Computed values

According to PBEsol, In₂CuO₄ in Fd3̄m, cubic has a crystallographic density D_x of 6.739 g/cm^3, a mean nearest-neighbour distance of 2.058 Å, an a-axis lattice constant of 8.896 Å and an average distance from the In site to its 6 nearest neighbors of 2.176 Å.

At the PBEsol level, Sr₃AsBi in Pm3̄m, cubic shows a crystallographic density D_x of 4.653 g/cm^3, a mean nearest-neighbour distance of 3.140 Å, an a-axis lattice constant of 5.800 Å and an average distance from the As site to its 6 nearest neighbors of 2.900 Å.

According to PBE, SnZn₄Ni₅ in P4/mmm, tetragonal has a crystallographic density D_x of 8.656 g/cm^3, a mean nearest-neighbour distance of 2.543 Å, an a-axis lattice constant of 2.983 Å, a length of lattice vector c of 14.52 Å and an average distance from the Sn site to its 8 nearest neighbors of 2.710 Å.

At the PBEsol level, ZnSn₂MgO₄ in Pm, monoclinic shows a crystallographic density D_x of 5.618 g/cm^3, a mean nearest-neighbour distance of 2.060 Å, an a-axis lattice constant of 5.226 Å, a lattice parameter b of 3.305 Å, a length of lattice vector c of 6.691 Å and an angle β between the conventional lattice vectors a and c of 90.51 °.

According to PBE, MoK₂Cl₃Br₃ in R3m, rhombohedral has a crystallographic density D_x of 3.112 g/cm^3, a mean nearest-neighbour distance of 2.720 Å, an a-axis lattice constant of 7.348 Å, a length of lattice vector c of 17.80 Å and an average distance from the Mo site to its 6 nearest neighbors of 2.473 Å.

At the PBEsol level, Nb₂PbCaO₆ in P4mm, tetragonal shows a crystallographic density D_x of 6.781 g/cm^3, a mean nearest-neighbour distance of 2.126 Å, an a-axis lattice constant of 4.014 Å, a length of lattice vector c of 8.041 Å and an average distance from the Nb site to its 6 nearest neighbors of 2.009 Å.

Experimentally, MgSrF4 (Cmcm) has a density of 3.9 g/cm³ (X-ray density, X-ray powder diffraction). At the PBE level, MgSrF₄ in P4/mmm, tetragonal shows a crystallographic density D_x of 3.848 g/cm^3, a mean nearest-neighbour distance of 2.302 Å, an a-axis lattice constant of 3.808 Å, a length of lattice vector c of 5.593 Å and an average distance from the Mg site to its 8 nearest neighbors of 2.271 Å.

According to PBE+D3(BJ), Li₅PH₂ in P4/mmm, tetragonal has a crystallographic density D_x of 1.123 g/cm^3, a mean nearest-neighbour distance of 2.020 Å, an a-axis lattice constant of 3.863 Å, a length of lattice vector c of 6.708 Å and an average distance from the Li site to its 2 nearest neighbors of 1.963 Å.

According to PBE, LaCaBaAsO₆ in F4̄3m, cubic has a crystallographic density D_x of 5.477 g/cm^3, a mean nearest-neighbour distance of 2.137 Å, an a-axis lattice constant of 8.392 Å and an average distance from the La site to its 6 nearest neighbors of 2.325 Å.

According to PBE, Ga₇N₂As₅ in R3m, rhombohedral has a crystallographic density D_x of 5.216 g/cm^3, a mean nearest-neighbour distance of 2.267 Å, an a-axis lattice constant of 3.852 Å, a length of lattice vector c of 66.18 Å and an average distance from the N site to its 4 nearest neighbors of 2.201 Å.

According to PBE+D3(BJ), SnSTe in P6̄m2, hexagonal has a crystallographic density D_x of 6.136 g/cm^3, a mean nearest-neighbour distance of 2.852 Å, an a-axis lattice constant of 3.614 Å, a length of lattice vector c of 13.32 Å and an average distance from the Sn site to its 6 nearest neighbors of 2.852 Å.

According to PBEsol, AlGa₂N₃ in P3m1, trigonal (ordered P3m1 structure with 33% unlike-atom pairs) has a crystallographic density D_x of 5.213 g/cm^3, a mean nearest-neighbour distance of 1.919 Å, an a-axis lattice constant of 3.158 Å and a length of lattice vector c of 15.38 Å.

According to PBEsol, SnNF in F4̄3m, cubic has a crystallographic density D_x of 7.053 g/cm^3, an a-axis lattice constant of 5.228 Å and an average distance from the Sn site to its 8 nearest neighbors of 2.264 Å.

According to PBEsol, VTaTe₂ in R3̄m, rhombohedral has a crystallographic density D_x of 10.55 g/cm^3, a mean nearest-neighbour distance of 2.756 Å, an a-axis lattice constant of 3.280 Å, a length of lattice vector c of 24.67 Å and an average distance from the Te site to its 6 nearest neighbors of 2.796 Å.

At the PBEsol level, InGaAlSb3 in Cm (started as Cm (form 2)) shows a crystallographic density D_x of 5.198 g/cm^3, a mean nearest-neighbour distance of 2.679 Å, an a-axis lattice constant of 14.68 Å, a lattice parameter b of 4.431 Å, a length of lattice vector c of 6.263 Å and an angle β between the conventional lattice vectors a and c of 115.2 °.

At the PBEsol level, SnGe in F4̄3m, cubic shows a crystallographic density D_x of 5.564 g/cm^3, a mean nearest-neighbour distance of 2.647 Å, an a-axis lattice constant of 6.113 Å and an average distance from the Sn site to its 4 nearest neighbors of 2.647 Å.

Experiment gives unstrained C (diamond, Fd-3m) a density of 3.514 g/cm³ (293 K). According to PBE, C in Fd3̄m, cubic (-2% uniaxial strain parallel to [001]) has a crystallographic density D_x of 3.560 g/cm^3, a mean nearest-neighbour distance of 1.538 Å, a min. C–1NN distance of 1.538 Å, a largest C–ligand distance in the first coordination shell of 1.538 Å and an average Poisson strain of 0.235 %.

At the rev-vdW-DF2 level, SnZn2Sb2Te6 in R3m shows a crystallographic density D_x of 5.981 g/cm^3, a mean nearest-neighbour distance of 2.877 Å, an a-axis lattice constant of 4.336 Å, a length of lattice vector c of 64.39 Å and an average distance from the Zn site to its 3 nearest neighbors of 2.596 Å.

According to r2SCAN, HfAl₂CaO₆ in P4/mmm, tetragonal has a crystallographic density D_x of 6.347 g/cm^3, a mean nearest-neighbour distance of 1.959 Å, an a-axis lattice constant of 3.632 Å, a length of lattice vector c of 7.308 Å and an average distance from the Ca site to its 12 nearest neighbors of 2.680 Å.

At the PBE level, MgZn₂Br₆ in P3̄m1, trigonal shows a crystallographic density D_x of 3.604 g/cm^3, a mean nearest-neighbour distance of 2.305 Å, an a-axis lattice constant of 6.211 Å, a length of lattice vector c of 8.751 Å and an average distance from the Zn site to its 8 nearest neighbors of 3.294 Å.

At the PBEsol level, FePt₂Co in R3̄m, rhombohedral (remark: doubtful) shows a crystallographic density D_x of 15.78 g/cm^3, a mean nearest-neighbour distance of 2.635 Å, a length of lattice vector c of 25.72 Å and an average distance from the Fe site to its 12 nearest neighbors of 2.665 Å.

At the PBEsol level, BaPbZr2O6 in I4mm shows a crystallographic density D_x of 7.101 g/cm^3, a mean nearest-neighbour distance of 2.180 Å, an a-axis lattice constant of 5.883 Å, a length of lattice vector c of 8.418 Å and an average distance from the Zr site to its 5 nearest neighbors of 2.075 Å.

At the r2SCAN level, PdCo₂Ru₂Si₁₀ in R3m, rhombohedral shows a crystallographic density D_x of 5.575 g/cm^3, a mean nearest-neighbour distance of 2.347 Å, an a-axis lattice constant of 3.804 Å, a length of lattice vector c of 50.42 Å and an average distance from the Pd site to its 8 nearest neighbors of 2.493 Å.

At the PBE level, Mg3STe2 in I-4m2 shows a crystallographic density D_x of 3.307 g/cm^3, a mean nearest-neighbour distance of 2.659 Å, an a-axis lattice constant of 4.430 Å, a length of lattice vector c of 18.43 Å and an average distance from the Mg site to its 4 nearest neighbors of 2.702 Å.